Simulation summary

a 2-atom W cluster on Si(100)-(2×1), with one Cl on each dimer atom, lowest form found, including any reaction with the surface | HSE06+D3(BJ)//r2SCAN+rVV10 (remark: the same calculation in r2SCAN+rVV10 missed its lab check; it reacts with the surface, and a lower structure may well be missing) | E_bind per atom, free-atom reference (positive = stable) 5.73 eV